compound  space group  method  remark  shortest distance between two atoms [Å]
monoclinic Cu$_2$ZnSiS$_3$Te  Cm  DFT-HSE06  -  2.140
LiScSi2O6  C2/c  DFT-HSE06  -  1.602
Mg2PdAu8  C2/m  DFT-r2SCAN  -  2.801
monoclinic RuCuO$_4$  P2$_1$/c  DFT-r2SCAN  -  1.861
monoclinic Rh$_2$Ga$_5$  C2/c  DFT-PBEsol  -  2.453
monoclinic SrSb$_2$  P2$_1$/m  DFT-r2SCAN  -  2.898
monoclinic Sn$_5$Te$_6$  C2/m  DFT-r2SCAN  -  3.053
monoclinic ordered Cd$_{0.5}$Hg$_{0.5}$Se  Cm  DFT-HSE06  -  2.660
monoclinic IrAsTe  P2$_1$/c  DFT-r2SCAN  -  2.473
monoclinic CaAl$_2$O$_4$  P2$_1$/m  DFT-HSE06  -  1.874
tetragonal Mg$_2$CdN$_2$  I4/mmm  DFT-r2SCAN  doubtful  2.065
monoclinic CsTlF$_2$  C2/m  DFT-HSE06  -  2.364
monoclinic CsZnI$_3$  C2/m  DFT-HSE06  -  2.583
monoclinic Sc$_2$PtSn  P2$_1$/m  DFT-r2SCAN  -  2.759
monoclinic MgPd$_3$P  P2$_1$/m  DFT-r2SCAN  -  2.255
monoclinic PdAu$_2$Sn$_6$  C2/m  DFT-r2SCAN  -  2.707